Within RPBE//r2SCAN+rVV10, initially bare Al(100), after adsorbing 25.1 H per nm² (1.27 nm² cell) (remark: a rebuilt layer, which a real surface needn't reach; r2SCAN+rVV10 missed its lab check on level shifts) is found to have a work function of 4.25 eV and a change in work function from the unmodified surface of 0.02 eV.
iridium (111) substrate carrying an adsorbed layer of atomic aluminum (supercell area of 1.03 nm²) was studied in rev-vdW-DF2, where its work function (13.6 per nm²) equals 4.57 eV, its mean Bader charge per adsorbate (13.6 per nm²) equals 1.01 e, its work function (15.5 per nm²) equals 4.56 eV and its mean Bader charge per adsorbate (15.5 per nm²) equals 0.92 e.
Within rev-vdW-DF2, an adlayer of CH on Ni/Si-terminated NiSi(010) (axes b < a < c) (1.16 nm² cell) (remark: the surface itself rearranges) is found to have a work function (8.7 per nm²) of 4.10 eV, a mean Bader charge per adsorbate (8.7 per nm²) of -1.45 e, a work function (10.4 per nm²) of 4.09 eV, a mean Bader charge per adsorbate (10.4 per nm²) of -1.43 e, a work function (13.9 per nm²) of 3.93 eV and a mean Bader charge per adsorbate (13.9 per nm²) of -1.22 e.
the NH* adlayer on Si–Ti-terminated C54-TiSi2(131) (cell axes a < b < c) (supercell area of 1.11 nm²) was studied in rev-vdW-DF2 (remark: the surface itself rearranges), where its work function (16.3 per nm²) equals 2.95 eV and its mean Bader charge per adsorbate (16.3 per nm²) equals -1.45 e.
Within r2SCAN, a free-standing 0.99 nm diameter [10-10] nanowire of TaN (space group P-6m2) (36 atoms per repeat, as Ta18N18) (remark: this method missed its lab check on elements' work functions; magnetic here, unlike the bulk, perhaps spuriously) is found to have a work function of 4.13 eV.
CH2CHCH2/δ-Ni2Si(100), Ni-terminated surface (lattice constants c > a > b) (supercell area of 1.05 nm²) was studied in rev-vdW-DF2, where its work function (6.7 per nm²) equals 4.17 eV and its mean Bader charge per adsorbate (6.7 per nm²) equals -0.39 e.
Within r2SCAN, a freestanding 0.76-nm-thick (110)-oriented thin film of copper (space group Fm-3m, no. 225) (6 atomic layers thick, top surface covered by an ordered chlorine overlayer at 5.5 atoms nm⁻²) (remark: this method missed its lab check on elements' work functions) is found to have a work function (mean of the top and bottom faces) of 5.04 eV.
an adlayer of BH on Ru(10-11) (0.93 nm² cell) was studied in rev-vdW-DF2 (remark: lies above a mixture of thinner and denser layers in rev-vdW-DF2), where its work function (19.4 per nm²) equals 4.61 eV and its mean Bader charge per adsorbate (19.4 per nm²) equals 0.02 e.
Within rev-vdW-DF2, an adlayer of atomic C on Si-terminated hexagonal MoSi2(10-11) (1.07 nm² cell) (remark: the surface itself rearranges) is found to have a work function (10.3 per nm²) of 4.50 eV, a mean Bader charge per adsorbate (10.3 per nm²) of -2.20 e, a work function (11.2 per nm²) of 4.50 eV and a mean Bader charge per adsorbate (11.2 per nm²) of -2.23 e.
Within r2SCAN+rVV10, a coherent epitaxial Al film on Ir(110) (3 ML) is found to have a work function of 4.25 eV, a shortest distance from the first layer to substrate Ir of 2.57 Å, a Bader charge per atom of the first layer of 1.88 e and a magnitude of the top layer's Hirshfeld spin moment per atom of 0.00 μB.
bare Pt(111) following iodine adsorption, 1.2 × 10¹⁴ cm⁻² I added (0.80 nm² supercell) was studied in rev-vdW-DF2//r2SCAN+rVV10 (remark: r2SCAN+rVV10 missed its lab check on level shifts; r2SCAN+rVV10's magnetism here may be an artefact), where its work function equals 5.24 eV and its change in work function from the unmodified surface equals -0.69 eV.
A freestanding 3.08-nm-thick (111)-oriented thin film of elemental silver (space group Fm-3m, no. 225) (13 ML thick) was studied in r2SCAN (remark: this method missed its lab check on elements' work functions), where its work function equals 4.37 eV.
Within PBEsol on rescaled r2SCAN geometries, a freestanding 0.67-nm-thick (110)-oriented thin film of molybdenum (space group Im-3m, no. 229) (3 atomic layers thick, top surface covered by an ordered nitrogen overlayer at 7.1 atoms nm⁻²) (remark: this method missed its lab check on elements' work functions) is found to have a work function (mean of the top and bottom faces) of 5.11 eV.
NiAl(110) slab, initially bare, with H surface coverage of 17.3 atoms per square nanometre (0.92 nm² supercell) was studied in RPBE//r2SCAN+rVV10 (remark: r2SCAN+rVV10 missed its lab check on level shifts), where its work function equals 4.33 eV and its change in work function from the unmodified surface equals -0.29 eV.
an overlayer of OH on Si-terminated CoSi2(111) (supercell area of 1.12 nm²) was studied in rev-vdW-DF2 (remark: the surface itself rearranges; lies above a mixture of thinner and denser layers in rev-vdW-DF2; may be far too high, as forms that rebuild the surface were set aside), where its work function (16.1 per nm²) equals 4.46 eV and its mean Bader charge per adsorbate (16.1 per nm²) equals -0.79 e.
A freestanding 1.2-nm-thick (110)-oriented thin film of cobalt aluminide (space group Pm-3m, no. 221) (6 atomic layers thick, top surface covered by an ordered nitrogen overlayer at 8.9 atoms nm⁻²) was studied in RPBE on rescaled PBEsol geometries (remark: this method missed its lab check on elements' work functions), where its work function (mean of the top and bottom faces) equals 5.06 eV.
Within RPBE//r2SCAN+rVV10, TiN(111), with a full layer of O in the places of the next N, after adsorbing 9.7 Cl per nm² (0.93 nm² supercell) (remark: a rebuilt layer, which a real surface needn't reach) is found to have a work function of 5.71 eV and a change in work function from the unmodified surface of 0.34 eV.
Within r2SCAN+rVV10, pseudomorphic Zr on bare TiN(111), ending in Ti (3 monolayers) (remark: the slab's magnetism may be an artefact) is found to have a work function of 4.42 eV, a shortest distance from the first layer to substrate Ti of 3.05 Å, a magnitude of the top layer's Hirshfeld spin moment per atom of 0.52 μB and a top layer's d-band centre relative to the Fermi level of 1.64 eV.
Within RPBE on rescaled r2SCAN geometries, a freestanding NW (wire axis ∥ [100], D = 1.2 nm) of PtAl (space group P2_13, no. 198) (wire stoichiometry Al19Pt19, 38 atoms in the 1D unit cell) (remark: this method missed its lab check on elements' work functions) is found to have a work function of 4.60 eV.
a pseudomorphic Au film on the bare TiC(100) surface (1 atomic layer) was studied in r2SCAN+rVV10, where its work function equals 5.46 eV, its shortest distance from the first layer to substrate C equals 2.16 Å, its Bader charge per atom of the first layer equals -0.17 e, its magnitude of the top layer's Hirshfeld spin moment per atom equals 0.00 μB and its top layer's d-band centre relative to the Fermi level equals -3.66 eV.
one Hf atom on free-standing graphene with a six-atom hole (one ring) whose 6 rim atoms each carry one H (where it lands, in a periodic sheet of 72 atoms) was studied in r2SCAN+rVV10, where its work function (on the atom's side) equals 3.71 eV.
pseudomorphic V on bare TiN(100) (3 monolayers) was studied in r2SCAN+rVV10, where its work function equals 3.82 eV, its shortest distance from the first layer to substrate N equals 1.97 Å, its Bader charge per atom of the first layer equals 0.26 e, its magnitude of the top layer's Hirshfeld spin moment per atom equals 0.95 μB and its top layer's d-band centre relative to the Fermi level equals 0.65 eV.
Within r2SCAN, a freestanding 1.18-nm-thick (001)-oriented thin film of niobium arsenide (space group I4_1md, no. 109) (Nb-terminated upper face, dissimilar lower face, 8 atomic layers) (remark: this method missed its lab check on elements' work functions; magnetic here, unlike the bulk, perhaps spuriously) is found to have a work function (mean of the top and bottom faces) of 4.44 eV.
Within rev-vdW-DF2, an overlayer of CH3O on Si-terminated Mo5Si3(110) (supercell area of 1.01 nm²) is found to have a work function (1.0 per nm²) of 4.54 eV, a mean Bader charge per adsorbate (1.0 per nm²) of -0.56 e, a work function (2.0 per nm²) of 4.25 eV, a mean Bader charge per adsorbate (2.0 per nm²) of -0.56 e, a work function (3.0 per nm²) of 3.99 eV and a mean Bader charge per adsorbate (3.0 per nm²) of -0.57 e.